## InAlAsSb (P3m1), (11-20) surface, 4.3 Å film
r2SCAN meta-GGA results
electron affinity: 3.64 eV

## BaAgSeF (P4/nmm), (100) surface, 4.3 Å film
DFT (PBEsol) results
electron affinity: 2.98 eV

## WMoS$_{3}$Te (Pm), ultrathin sheet, 1 layer
rev-vdW-DF2 results
remark: doubtful
electron affinity: 3.74 eV

## HgAlSCl (P3m1), (11-20) surface, 9.1 Å film
r2SCAN meta-GGA results
electron affinity: 3.46 eV

## Mg$_{2}$SeTe (R$\bar{3}$m), (11$\bar{2}$0)-oriented surface, 10.0 Å film
MS2 results
electron affinity: 3.99 eV

## Ga$_{2}$Al$_{2}$NP$_{3}$ (R3m), (11$\bar{2}$0)-oriented surface, 7.3 Å film
DFT (PBEsol) results
electron affinity: 4.01 eV

## Cd2Hg2STe3 (Cm), (010) surface, 9.0 Å film
HSE06 hybrid DFT results
electron affinity: 4.04 eV

## MoReS$_{4}$ (Pm), ultrathin sheet, 1 layer
HSE06+D3(BJ) results
electron affinity: 4.23 eV